aqueous cleavage of the Si-N bond of SiH(NH2)2-NHSiH3 (a cluster model of hydrogen-rich nitride or polysilazane) by F⁻, 3 extra explicit H2O, [etchant] = 1 M, associative pathway by ωB97M-V/SMD//B3LYP-D4 (remark: this method missed its lab check) → Gibbs energy of the product complex relative to the separated reactants (25 °C) 3.1 kJ/mol
the aqueous cleavage of the Ti-O bond of TiF3-OTi(OH)3 (a cluster model of TiO2) by F⁻, 3 further explicit waters, etchant at 1 mol/L, a path on which the metal first binds the new group by LC-ωPBE-D3(BJ)/SMD//B3LYP-D4 (remark: this method missed its lab check; includes the metal's uptake of water; the metal may hold too few waters; forms with a further bridge, which can be much lower, were left out) → Gibbs energy of the product complex relative to the separated reactants (25 °C) -16.6 kJ/mol
aqueous-phase Ge–Ge cleavage reaction of GeF3-GeH3 (a cluster model for Ge) with F⁻, 3 extra explicit H2O, [etchant] = 1 M, associative pathway by ωB97M-V/C-PCM//B3LYP-D4 (remark: this method missed its lab check) → Gibbs energy of the product complex relative to the separated reactants (25 °C) -34.6 kJ/mol
aqueous cleavage of the Si-N bond of Si(NH2)3-NH2 (a cluster model of silicon nitride) by HO2⁻ (keeping its O-O bond), 3 extra explicit H2O, [etchant] = 1 M, associative pathway by ωB97M-V/SMD//B3LYP-D4 (remark: this method missed its lab check) → Gibbs energy of the product complex relative to the separated reactants (25 °C) -31.1 kJ/mol
aqueous cleavage of the Si-H bond of Si(NH2)3-H (a cluster model of hydrogen-rich nitride or polysilazane) by OH⁻, 3 extra explicit H2O, [etchant] = 1 M, associative pathway by DLPNO-CCSD(T)/CBS//B3LYP-D4 plus ωB97M-V/SMD solvation (remark: this method missed its lab check) → Gibbs energy of the product complex relative to the separated reactants (25 °C) -77.5 kJ/mol
the aqueous cleavage of the Ga-O bond of GaF2(H2O)-OGa(OH)2(H2O) (a cluster model of Ga2O3) by H3PO4, 3 further explicit waters, etchant at 1 mol/L, a path on which the metal first binds the new group by ωB97M-V/C-PCM//B3LYP-D4 (remark: this method missed its lab check; includes the metal's uptake of water; the metal may hold too few waters; forms with a further bridge, which can be much lower, were left out) → Gibbs energy of the product complex relative to the separated reactants (25 °C) -15.0 kJ/mol
the aqueous cleavage of the Ge-O bond of Ge(OH)2F-OSiH3 (a cluster model of SiGe's oxide) by H3PO4, 3 further explicit waters, etchant at 1 mol/L, associative path by LC-ωPBE-D3(BJ)/SMD//B3LYP-D4 (remark: this method missed its lab check) → Gibbs energy of the product complex relative to the separated reactants (25 °C) 23.5 kJ/mol
the aqueous cleavage of the Ti-O bond of Ti(OH)2F-OTi(OH)3 (a cluster model of TiO2) by F⁻, 3 further explicit waters, etchant at 1 mol/L, a path on which the metal first binds the new group by PBE0-D3(BJ)/SMD//B3LYP-D4 (remark: this method missed its lab check; includes the metal's uptake of water; the metal may hold too few waters; forms with a further bridge, which can be much lower, were left out) → Gibbs energy of the product complex relative to the separated reactants (25 °C) -3.5 kJ/mol